Computed values

Calculations on the reaction C4H11O3Si* + H2 → Si(nBu)(OH)3 + H* at a full inhibitor layer of butyltrihydroxysilane (bound by Si(nBu)(OH)3 → SiC4H11O3* + ½ H2; 5.1 per nm²) on clean (0001) facet of Ru (1.57 nm² supercell) with RPBE//r2SCAN+rVV10 (remark: r2SCAN+rVV10 missed its lab check on layers' densities and losses; other bonds change too) yield a reaction energy from the separated reactants to the adsorbed products of 0.65 eV, a ΔE_rxn (separated reactants → separated products) of -1.86 eV and an E_des of the gaseous product of -2.51 eV.
With optB88-vdW//r2SCAN+rVV10, we obtain for the reaction Zr(NMe2)4 → Zr(NMe2)3* + NMe2* (Zr(NMe2)4 = tetrakis(dimethylamido)zirconium) at a full inhibitor layer of aniline (bound by aniline + OH* → C6H6N* + H2O; 2.3 per nm²), less one molecule per cell, on hydroxylated monoclinic ZrO2(-111), with 4.5 bridging OH per nm² (1.33 nm² cell) (remark: not checked against measurements; other bonds change too) a reaction energy from the separated reactants to the adsorbed products of -2.70 eV.
Calculations on the reaction C4H9S* → C4H9* + S* at a full inhibitor layer of butanethiol (bound by BuSH → C4H9S* + H*; 2.5 per nm²) on bare TiC(100) surface (1.21 nm² supercell) with optB88-vdW//r2SCAN+rVV10 (remark: r2SCAN+rVV10 missed its lab check on layers' densities and losses; a product that is written as adsorbed lies loose; the products may lie far above their lowest places) yield a reaction energy before product desorption of 0.61 eV.
Calculations on the reaction [C4H9S]* + LaCp3 → C5H5* + [C4H9S]La(C5H5)2 (LaCp3 = tris(cyclopentadienyl)lanthanum) at a full inhibitor layer of butanethiol (bound by BuSH → C4H9S* + ½ H2; 5.6 per nm²), less one molecule per cell, on bare TiN(100) surface (1.78 nm² supercell) with rev-vdW-DF2//r2SCAN+rVV10 (remark: not checked against measurements; in the adsorbed product the ligand only bridges to the surface; other bonds change too; the reference layer relaxed to a lower form) yield a reaction energy from the separated reactants to the adsorbed products of 1.13 eV.
With HSE06-D3(BJ)//r2SCAN+rVV10, we obtain for the reaction MoCl5 → MoCl4(Cl)* + Cl* (in which the surface's Si-Cl bond parts, with what it took from the surface in brackets) on 2×1-reconstructed Si(100) with both atoms of each dimer terminated by one Cl apiece (1.18 nm² supercell) (remark: not checked against measurements) a reaction energy from the separated reactants to the adsorbed products of -0.45 eV.
With rev-vdW-DF2//r2SCAN+rVV10, we obtain for the reaction O-H* + HfCl4 → O-HfCl3* + HCl at a full inhibitor layer of methanethiol (bound by MeSH + OH* → CH3S* + H2O; 3.3 per nm²), less one molecule per cell, on amorphous HfO2 with 6.7 OH per 100 Å² of surface (1.19 nm² supercell) (remark: not checked against measurements; one patch of a glass that a learned potential made) a ΔE_rxn (separated reactants → separated products) of -0.35 eV.
With r2SCAN+rVV10, we obtain for the reaction Mo(NMe2)3* + H2 → MoH(NMe2)2* + HNMe2 on wurtzite CoO(0001) with 5.7 bridging OH per nm² (a model of cobalt's native oxide), carrying the product of O-H* + Mo(NMe2)4 → O-Mo(NMe2)3* + HNMe2 (1.40 nm² supercell) (remark: not checked against measurements; its electronic state is in doubt; the precursor's own reaction is doubtful; the reference surface relaxed to a lower form) a ΔE_rxn (separated reactants → separated products) of 0.50 eV.
With rev-vdW-DF2//r2SCAN+rVV10, we obtain for the reaction [C6H6N]* + Ru(tmm)(CO)3 → [C6H6N]Ru(tmm)(CO)2* + CO (Ru(tmm)(CO)3 = tricarbonyl(trimethylenemethane)ruthenium) at a full inhibitor layer of aniline (bound by aniline + OH* → C6H6N* + H2O; 4.3 per nm²), less one molecule per cell, on amorphous InGaZnO4 with 6.9 OH per 100 Å² of surface (1.16 nm² supercell) (remark: not checked against measurements; a spectator ligand has slipped on or left its metal; one patch of a glass that a learned potential made; the slab has a lower form) a reaction energy from the separated reactants to the adsorbed products of 2.64 eV and a ΔE_rxn (separated reactants → separated products) of 2.78 eV.
With r2SCAN+rVV10, we obtain for the reaction Co(CO)2* + H2 → Co(CO)(H2)* + CO (with the co-reactant's H-H bond parted) on methylated amorphous SiO2 (a model of SiOCH), with 2.8 Si-CH3 and 1.4 OH per nm², carrying the product of O-H* + CoCp(CO)2 → O-Co(CO)2* + CpH (1.45 nm² supercell) (remark: not checked against measurements; a structure isn't fully relaxed; one patch of a glass that a learned potential made; the slab may have a lower form) a ΔE_rxn (separated reactants → separated products) of 1.21 eV.
Calculations on the reaction Si-H* + Ru(dmbd)(CO)3 → Si-Ru(CO)3(dmbd·H)* (Ru(dmbd)(CO)3 = tricarbonyl(2,3-dimethylbutadiene)ruthenium) on 2×1 reconstruction of the Si0.5Ge0.5 (100) surface terminated with one hydrogen per dimerized atom (1.22 nm² supercell) with ωB97M-V//r2SCAN+rVV10 (remark: not checked against measurements; one random arrangement of the alloy) yield a reaction energy from the separated reactants to the adsorbed products of -0.48 eV.
With optB88-vdW//r2SCAN+rVV10, we obtain for the reaction Hf(NMe2)4 → C8H23HfN4* + H* (by C-H scission; Hf(NMe2)4 = tetrakis(dimethylamido)hafnium) on clean (111) facet of Ir (1.02 nm² supercell) (remark: not checked against measurements) a reaction energy from the separated reactants to the adsorbed products, with the surface annealed of -3.55 eV.
Calculations on the reaction C6H6N* + H* → aniline at a full inhibitor layer of aniline (bound by aniline + OH* → C6H6N* + H2O; 3.3 per nm²) on hydroxylated hexagonal La2O3(0001) slab with a surface OH concentration of 10.0 nm⁻² (1.20 nm² supercell) with r2SCAN+rVV10 (remark: this method missed its lab check on layers' densities and losses; other bonds change too; the slab has a lower form; the surface has many forms, and lower ones may exist) yield an energy of reaction to the separated products of 1.44 eV and an E_des of the gaseous product of 1.00 eV.
With ωB97M-V//r2SCAN+rVV10, we obtain for the reaction [C2H3O2]* + MoO2Cl2 → Cl* + [C2H3O2]MoO2Cl* at a full inhibitor layer of acetic acid (bound by AcOH + OH* → C2H3O2* + H2O; 4.1 per nm²), less one molecule per cell, on amorphous MoO3 with 4.1 OH per nm² (a model of molybdenum's native oxide) (1.46 nm² cell) (remark: not checked against measurements; a structure isn't fully relaxed; one patch of a glass that a learned potential made; the reference layer relaxed to a lower form) a reaction energy from the separated reactants to the adsorbed products of -0.85 eV.
With HSE06-D3(BJ)//r2SCAN+rVV10, we obtain for the reaction Hf(NMe2)4 → Hf(NMe2)3* + NMe2* (Hf(NMe2)4 = tetrakis(dimethylamido)hafnium) at a full inhibitor layer of aniline (bound by aniline → aniline*; 0.9 per nm²) on Al2O3 (amorphous, 7.2 surface F per nm²) (1.11 nm² supercell) (remark: not checked against measurements; in the adsorbed product the ligand only bridges to the surface; one patch of a glass that a learned potential made; the slab has a lower form) a reaction energy from the separated reactants to the adsorbed products of -1.86 eV.
Calculations on the reaction Si(nPr)(OMe)3 → Si(nPr)(OMe)2* + OMe* (Si(nPr)(OMe)3 = trimethoxy(propyl)silane) on clean (0001) facet of Co (1.47 nm² supercell) with rev-vdW-DF2//r2SCAN+rVV10 (remark: not checked against measurements) yield a reaction energy from the separated reactants to the adsorbed products, with the surface annealed of -1.19 eV.
With optB88-vdW//r2SCAN+rVV10, we obtain for the reaction O-H* + HfCl4 → O-HfCl3* + HCl at a full inhibitor layer of aniline (bound by aniline + OH* → C6H6N* + H2O; 4.9 per nm²), less one molecule per cell, on hydroxylated (0001) face of hexagonal wurtzite ZnO with OH in bridging positions at 5.6 groups per nm² (1.44 nm² supercell) (remark: not checked against measurements; other bonds change too; the polar slab has an unscreened field; the reference layer relaxed to a lower form) a ΔE_rxn (separated reactants → separated products) of 0.55 eV.